First-principles data

Task: estimate the r²SCAN on r²SCAN+rVV10 geometries result for a C atom (in C4FeO4; bonded to O and Fe; C-O 1.15 Å, C-Fe 1.79 Å; one of 2 alike) of the adsorbed product of the step Fe(CO)5 → Fe(CO)4* + CO on hydroxylated (0001) surface of α-Al2O3 with a bridging OH density of 15.3 nm⁻² (coverage 0.73 per nm²) (remark: the product may have lower forms).
Answer: ground-state Bader charge of C 0.98 e

Task: estimate the BEEF-vdW on rev-vdW-DF2 geometries result for an ordered monolayer of the phosphonic acid C4H11O3P (R-PO(OH)2 → RPO3H* + ½ H2, R = butyl) on pristine (110) facet of Nb (3.72 molecules per nm², 2 per cell) (remark: this kind of calculation missed its lab check; such changes were mostly too negative).
Answer: ΔΦ -1.97 eV